Compound & System & Theory & Remark & ⁶⁷Zn quadrupolar coupling constant C_Q [MHz] & η (EFG) \\
\hline
a-InGaZnO4 (low density, 4.75 g/cc) & Zn atom (bonded to 3 O and 1 H; to 4 O without the defect; 1.76 Å from the defect) at an O vacancy holding two H (charge 0; as two H on metals; the missing O was bonded to 1 In, 1 Ga and 1 Zn; nearest metals Ga at 2.0 Å, Zn at 2.2 Å, In at 2.2 Å, Ga at 3.0 Å and Zn at 3.7 Å) & DFT-r2SCAN & such values missed their lab check; a learned potential made the glass; the sign means little, as η is near 1 & 19.3 & 0.91 \\